[DFT-r2SCAN] VTi₃O₆ (space group R3): density = 4.655 g/cm3, mean distance to the closest neighbouring atom = 1.984 angstrom, unit-cell parameter a = 5.073 angstrom, c = 13.95 angstrom, average nearest-neighbor distance around V (CN = 6) = 2.076 angstrom, average nearest-neighbor distance around Ti (CN = 6) = 2.029 angstrom
[DFT-r2SCAN] Ga₃AlS₄Se₂ (space group Cm): density = 3.501 g/cm3, mean distance to the closest neighbouring atom = 2.297 angstrom, unit-cell parameter a = 12.49 angstrom, b-axis length = 6.900 angstrom, c = 6.870 angstrom, β angle of the conventional unit cell = 123.2 deg
[DFT-HSE06] ZrHfPb₂O₆ (space group R-3): density = 9.308 g/cm3, mean distance to the closest neighbouring atom = 2.176 angstrom, unit-cell parameter a = 5.828 angstrom, c = 14.19 angstrom, average nearest-neighbor distance around Zr (CN = 6) = 2.097 angstrom, average nearest-neighbor distance around Hf (CN = 6) = 2.076 angstrom
[DFT-r2SCAN] HgCd₂BeTe₄ (space group I-42m): density = 6.202 g/cm3, mean distance to the closest neighbouring atom = 2.609 angstrom, unit-cell parameter a = 6.332 angstrom, c = 12.62 angstrom, average nearest-neighbor distance around Cd (CN = 4) = 2.825 angstrom, average nearest-neighbor distance around Hg (CN = 4) = 2.869 angstrom
[DFT-HSE06] Cu₂MgSiS₂TeSe (space group Cm): density = 4.303 g/cm3, mean distance to the closest neighbouring atom = 2.302 angstrom, unit-cell parameter a = 8.061 angstrom, b-axis length = 7.951 angstrom, c = 6.695 angstrom, β angle of the conventional unit cell = 125.9 deg
[DFT-PBEsol] In2Ga2B4AsP7 (space group P1): density = 4.388 g/cm3, mean distance to the closest neighbouring atom = 2.098 angstrom, unit-cell parameter a = 6.180 angstrom, b-axis length = 7.097 angstrom, c = 7.331 angstrom, average distance from As to the nearest atom = 2.100 angstrom
[DFT-r2SCAN] BaMo2WSe3 (space group P21/m): density = 7.809 g/cm3, mean distance to the closest neighbouring atom = 2.762 angstrom, unit-cell parameter a = 9.035 angstrom, b-axis length = 4.497 angstrom, c = 9.054 angstrom, β angle of the conventional unit cell = 119.9 deg
[DFT-r2SCAN] SnBa₈Ge₃P₈ (space group P1): density = 4.586 g/cm3, mean distance to the closest neighbouring atom = 2.688 angstrom, unit-cell parameter a = 7.586 angstrom, b-axis length = 8.660 angstrom, c = 9.639 angstrom, average nearest-neighbor distance around Ge (CN = 3) = 2.368 angstrom
[DFT-r2SCAN] Ag₆TiZr₂Hf₃ (space group Cmm2): density = 10.21 g/cm3, mean distance to the closest neighbouring atom = 2.855 angstrom, unit-cell parameter a = 4.836 angstrom, b-axis length = 14.53 angstrom, c = 6.542 angstrom, average nearest-neighbor distance around Zr (CN = 14) = 3.147 angstrom
[DFT-r2SCAN] V8Pd (space group I4/mmm): density = 7.089 g/cm3, mean distance to the closest neighbouring atom = 2.547 angstrom, unit-cell parameter a = 8.890 angstrom, c = 3.046 angstrom, average nearest-neighbor distance around V (CN = 8) = 2.584 angstrom
[DFT-r2SCAN] NiCoTi₄ (space group Cmmm) (remark: doubtful: a missing or small moment may come from starting with too little spin, or none): density = 6.002 g/cm3, mean distance to the closest neighbouring atom = 2.587 angstrom, average nearest-neighbor distance around Co (CN = 8) = 2.589 angstrom, average nearest-neighbor distance around Ni (CN = 8) = 2.589 angstrom
[DFT-PBEsol] BiPu₂Sb (space group P4/mmm): density = 11.24 g/cm3, mean distance to the closest neighbouring atom = 3.115 angstrom, average nearest-neighbor distance around Bi (CN = 6) = 3.115 angstrom, average nearest-neighbor distance around Sb (CN = 6) = 3.115 angstrom
[DFT-r2SCAN] Mn₆Nb₄SiGe (space group P-3m1): density = 8.064 g/cm3, mean distance to the closest neighbouring atom = 2.553 angstrom, unit-cell parameter a = 4.895 angstrom, c = 7.959 angstrom, average nearest-neighbor distance around Ge (CN = 6) = 2.481 angstrom, average nearest-neighbor distance around Si (CN = 6) = 2.439 angstrom
[DFT-r2SCAN] Zr₆N₅O (space group C2/m): density = 7.250 g/cm3, mean distance to the closest neighbouring atom = 2.251 angstrom, unit-cell parameter a = 5.622 angstrom, b-axis length = 9.748 angstrom, c = 5.616 angstrom, β angle of the conventional unit cell = 109.5 deg
[DFT-PBEsol] BiGaSn₃In₃ (space group Pmm2): density = 7.925 g/cm3, mean distance to the closest neighbouring atom = 3.132 angstrom, unit-cell parameter a = 4.085 angstrom, b-axis length = 5.104 angstrom, c = 9.839 angstrom, average nearest-neighbor distance around In (CN = 12) = 3.345 angstrom
[DFT-HSE06] NbK₃O₂SeS (space group Cm): density = 2.521 g/cm3, mean distance to the closest neighbouring atom = 2.310 angstrom, unit-cell parameter a = 9.356 angstrom, b-axis length = 9.481 angstrom, c = 6.931 angstrom, β angle of the conventional unit cell = 130.8 deg
[DFT-r2SCAN] MoVGe₄ (space group Cmmm): density = 8.187 g/cm3, mean distance to the closest neighbouring atom = 2.655 angstrom, average nearest-neighbor distance around Mo (CN = 10) = 2.698 angstrom, average nearest-neighbor distance around V (CN = 10) = 2.694 angstrom
[DFT-r2SCAN] Sr4Au6AlGa (space group Fmm2): density = 8.888 g/cm3, mean distance to the closest neighbouring atom = 2.829 angstrom, unit-cell parameter a = 8.152 angstrom, b-axis length = 9.250 angstrom, c = 16.14 angstrom, average nearest-neighbor distance around Ga (CN = 3) = 2.593 angstrom
[DFT-HSE06] Cu₃CaSi₄O₁₂ (space group Im-3): density = 5.344 g/cm3, mean distance to the closest neighbouring atom = 1.857 angstrom, unit-cell parameter a = 6.928 angstrom, average nearest-neighbor distance around Si (CN = 6) = 1.800 angstrom
[DFT-HSE06] CuCd2GaTe3S (space group Cm): density = 5.562 g/cm3, mean distance to the closest neighbouring atom = 2.513 angstrom, unit-cell parameter a = 8.626 angstrom, b-axis length = 8.695 angstrom, c = 7.478 angstrom, β angle of the conventional unit cell = 124.6 deg
[DFT-PBEsol] CdLiCs₂F₆ (space group Fm-3m): density = 5.143 g/cm3, mean distance to the closest neighbouring atom = 2.330 angstrom, unit-cell parameter a = 8.639 angstrom, average nearest-neighbor distance around Cs (CN = 12) = 3.054 angstrom
[DFT-r2SCAN] GaAlFe₃Re₃ (space group Fmmm): density = 12.66 g/cm3, mean distance to the closest neighbouring atom = 2.587 angstrom, unit-cell parameter a = 6.265 angstrom, b-axis length = 8.257 angstrom, c = 16.70 angstrom, average nearest-neighbor distance around Ga (CN = 14) = 2.773 angstrom
[r2SCAN+D3(BJ)] Ni₁₀Si₂Se₃S (space group Amm2): density = 6.994 g/cm3, mean distance to the closest neighbouring atom = 2.302 angstrom, unit-cell parameter a = 4.979 angstrom, b-axis length = 4.980 angstrom, c = 17.47 angstrom, average nearest-neighbor distance around Se (CN = 4) = 2.315 angstrom
[DFT-HSE06] HfTiSiGeO8 (space group Imm2): density = 6.328 g/cm3, mean distance to the closest neighbouring atom = 1.846 angstrom, unit-cell parameter a = 6.269 angstrom, b-axis length = 6.448 angstrom, c = 5.909 angstrom, average nearest-neighbor distance around Ge (CN = 6) = 1.907 angstrom
[r2SCAN+D3(BJ)] Sn₂TiS₂TeSe₃ (space group Cm): density = 5.208 g/cm3, mean distance to the closest neighbouring atom = 2.589 angstrom, unit-cell parameter a = 14.09 angstrom, b-axis length = 3.672 angstrom, c = 9.131 angstrom, β angle of the conventional unit cell = 105.5 deg
[DFT-PBEsol] Zn3Tl2Se6 (space group R3): density = 6.426 g/cm3, mean distance to the closest neighbouring atom = 2.480 angstrom, unit-cell parameter a = 6.949 angstrom, c = 20.00 angstrom, average nearest-neighbor distance around Tl (CN = 4) = 2.666 angstrom
[DFT-PBEsol] Ga₄Ag₃Sr (space group P4/mmm): density = 6.988 g/cm3, mean distance to the closest neighbouring atom = 2.724 angstrom, average nearest-neighbor distance around Ag (CN = 5) = 2.646 angstrom
[DFT-r2SCAN] Ca₆SeTe₂S₃ (space group C2): density = 3.461 g/cm3, mean distance to the closest neighbouring atom = 2.889 angstrom, unit-cell parameter a = 7.353 angstrom, b-axis length = 12.70 angstrom, c = 7.351 angstrom, β angle of the conventional unit cell = 110.3 deg
[DFT-r2SCAN] Ag2AuCu5 (space group Cmmm): density = 11.01 g/cm3, mean distance to the closest neighbouring atom = 2.636 angstrom, average nearest-neighbor distance around Au (CN = 12) = 2.716 angstrom, average nearest-neighbor distance around Ag (CN = 12) = 2.692 angstrom
[DFT-r2SCAN] InAl₃N₄ (space group Amm2): density = 4.323 g/cm3, mean distance to the closest neighbouring atom = 1.901 angstrom, unit-cell parameter a = 3.189 angstrom, b-axis length = 7.610 angstrom, c = 7.970 angstrom, average nearest-neighbor distance around Al (CN = 4) = 1.913 angstrom
[DFT-r2SCAN] Al₃InAs₃P (space group Pm): density = 3.994 g/cm3, mean distance to the closest neighbouring atom = 2.440 angstrom, unit-cell parameter a = 5.723 angstrom, b-axis length = 4.044 angstrom, c = 8.113 angstrom, β angle of the conventional unit cell = 90.11 deg
[DFT-r2SCAN] Mg2MoWSe8 (space group P2): density = 5.627 g/cm3, mean distance to the closest neighbouring atom = 2.457 angstrom, unit-cell parameter a = 5.898 angstrom, b-axis length = 7.620 angstrom, c = 6.305 angstrom, β angle of the conventional unit cell = 90.23 deg